Computed values

C16H30Cl4N4O2U [P-1] by r2SCAN+rVV10 → ⟨q_Bader⟩(N) -1.34 e, ⟨q_Bader⟩(H) 0.06 e, ⟨q_Bader⟩(U) 2.87 e, ⟨q_Bader⟩(C) 0.32 e, ⟨q_Bader⟩(O) -0.94 e, ⟨q_Bader⟩(Cl) -0.68 e
Ho-Pd-Zn compound HoPdZn [P-62m] by DFT-r2SCAN → elastic stiffness C11 137 GPa, elastic stiffness C12 79.6 GPa, elastic stiffness C13 87.7 GPa, elastic stiffness C33 116 GPa, elastic stiffness C44 32.0 GPa
SrZnUO5 (strontium zinc uranium oxide) [C2/c] by DFT-r2SCAN → ⟨q_Bader⟩(Sr) 1.67 e, ⟨q_Bader⟩(Zn) 1.34 e, ⟨q_Bader⟩(U) 3.00 e, ⟨q_Bader⟩(O) -1.20 e
Hf-Cu-Au compound Hf2Cu3Au [P4mm] by DFT-r2SCAN → real permittivity ε′ at 633 nm 8.4, ε_2 at 633 nm 22
Ti3Ni3Ge2Si [P-62m] by DFT-r2SCAN → modulus of rigidity 93.9 GPa, modulus of elasticity 239 GPa, Poisson ratio 0.27, density 6.78 g/cc, bulk modulus 177 GPa, Ranganathan–Ostoja-Starzewski anisotropy index 0.25
NaBaTaSe4 (sodium barium tantalum selenide) [P21/m] by r2SCAN+rVV10 → E_hull 14 meV atom⁻¹, crystal binding energy relative to isolated atoms 4.64 eV per atom, density 5.20 g/cc, E_form (SOC) -1.424 eV per atom
La2Ga3Ge [Fmmm] by DFT-r2SCAN → perceptual lightness L* 73, a* 9, yellowness (b*) 2, chroma C* 9
HfPtSi2 (hafnium platinum silicide) [Cmcm] by DFT-r2SCAN → ε″ (interband, 0.5 eV) 60, ε″ (interband, 0.75 eV) 44, ε″ (interband, 1 eV) 33, ε″ (interband, 1.25 eV) 31, ε″ (interband, 1.5 eV) 27, ε″ (interband, 2 eV) 23
V-Pd-Au compound V2Pd6Au [Fmmm] by DFT-r2SCAN → volume per atom 15.0 Å³/atom
K2InPu3O12 (potassium indium plutonium oxide) [C2] by DFT-HSE06 → calculated smallest direct band-gap energy E_g,dir 2.18 eV
LuNi4Au [F-43m] by DFT-r2SCAN → volume magnetization μ_0M 0.19 T, spin polarization ratio at the Fermi level -66 %
Sr3LaFe2O8 (strontium lanthanum iron oxide) [Amm2] by r2SCAN+U → elastic stiffness C11 235 GPa, elastic stiffness C12 75.3 GPa, elastic stiffness C13 95.2 GPa, elastic stiffness C22 236 GPa, elastic stiffness C23 92.8 GPa, elastic stiffness C33 219 GPa
Tl2IrBr2Cl4 [C2/m] by r2SCAN+rVV10 → plasma frequency 1.44 eV, root-mean-square Fermi velocity 1.84 ×10⁵ m/s, product of resistivity and mean free path 45.7 ×10⁻¹⁶ Ω m², lowest free-carrier plasma energy 1.39 eV, largest principal value of ω_p 1.49 eV, resistivity–mean free path product along the best axis 44.5 ×10⁻¹⁶ Ω m²
Tb-Ni-Zn compound Tb2Ni2Zn [Immm] by DFT-r2SCAN → E_form -0.46 eV per atom
Sc-Zr-Ru compound ScZrRu [C2/m] by DFT-r2SCAN → Bader volume averaged over Sc sites 13.1 Å^3, Bader volume averaged over Zr sites 19.3 Å^3, Bader volume averaged over Ru sites 28.0 Å^3
Ca2Ni3PdSb4 (calcium nickel palladium antimonide) [P-4m2] by DFT-r2SCAN → n(Ni 3d) per atom summed over filled states 9.0, occupied Ni 3d band center relative to the Fermi level -1.88 eV, n(Pd 4d) per atom summed over filled states 9.4, occupied Pd 4d band center relative to the Fermi level -3.43 eV, n(Sb 5s) per atom summed over filled states 1.7, occupied Sb 5s band center relative to the Fermi level -9.90 eV
K3Tl(SO4)2 [P-3m1] by r2SCAN shifted to the HSE06 gap → photon energy hν at the 1 per micron onset of direct absorption 5.42 eV, calculated offset of the absorption onset above the band gap 0.11 eV, photon energy hν at the 10 per micron onset of direct absorption 5.50 eV, 589 nm absorption coefficient due to k-conserving transitions 0.00 per μm, ideal solar cell efficiency for a 0.5 μm thick absorber with direct absorption only 0.0 %
Mn2PdTe6 (manganese palladium telluride) [P-31m] by r2SCAN+rVV10 → elastic stiffness C11 86.0 GPa, elastic stiffness C12 31.2 GPa, elastic stiffness C13 27.4 GPa, elastic stiffness C33 44.8 GPa, elastic stiffness C44 13.2 GPa, elastic stiffness C15 7.3 GPa
Ba-In-Ga compound BaIn4Ga [Cmcm] by DFT-r2SCAN → modulus of rigidity 8.7 GPa, modulus of elasticity 24.2 GPa, Poisson ratio 0.39, density 6.60 g/cc, bulk modulus 38.3 GPa, Ranganathan–Ostoja-Starzewski anisotropy index 1.6
Ag2HgGeF8 [P2/m] by DFT-r2SCAN → principal component of the electric field gradient at the silver site 1.14 ×10²¹ V/m², asymmetry parameter of the electric field gradient at Ag 0.64, principal component of the electric field gradient at the germanium site -1.44 ×10²¹ V/m², asymmetry parameter of the electric field gradient at Ge 0.88, magnitude of e²qQ/h at the Ge site 6.84 MHz, highest NQR transition frequency for Ge 1.06 MHz
Y-Fe-Al compound Y12Fe6Al [Im-3] by DFT-r2SCAN → plasma frequency 1.68 eV, root-mean-square Fermi velocity 1.79 ×10⁵ m/s, product of resistivity and mean free path 32.8 ×10⁻¹⁶ Ω m², transport spin polarization P_t 0.0 %
ScCrO2Cl2 [Pmm2] by r2SCAN+U+rVV10 → nearest-neighbour bond length d(Cr–O) 2.01 Å, nearest-neighbour bond length d(Sc–O) 2.04 Å, nearest-neighbour bond length d(Cr–Cl) 2.34 Å, nearest-neighbour bond length d(Sc–Cl) 2.48 Å
Sr-Mg-In compound SrMg2In6 [Immm] by DFT-r2SCAN → ε″ (interband, 0.5 eV) 38, ε″ (interband, 0.75 eV) 27, ε″ (interband, 1 eV) 24, ε″ (interband, 1.25 eV) 30, ε″ (interband, 1.5 eV) 41, ε″ (interband, 2 eV) 30
C5H15B10IO2 [P-1] by r2SCAN+rVV10 → nearest-neighbour bond length d(C–H) 1.08 Å, nearest-neighbour bond length d(H–B) 1.18 Å, nearest-neighbour bond length d(C–O) 1.21 Å, NN C–C separation 1.50 Å, NN B–B separation 1.76 Å, nearest-neighbour bond length d(B–I) 2.18 Å